First-principles data

DFT-r2SCAN predicts that neutral hydrogen in an interstitial position (H_{i}) in monoclinic ordered Rb0.5K1.5CuAs [Pm] (32-atom host supercell) has a largest shift of a host atom of 0.226 Å.